Simulation summary

BaTiO3/BaSn0.75Ti0.25O3 heterojunction on SrZr0.25Sn0.75O3(001) | a dielectric-dependent hybrid + SOC | VBO (BaTiO3 relative to BaSn0.75Ti0.25O3): 0.684 eV | calculated band gap of BaTiO3: 3.09 eV | calculated band gap of BaSn0.75Ti0.25O3: 4.45 eV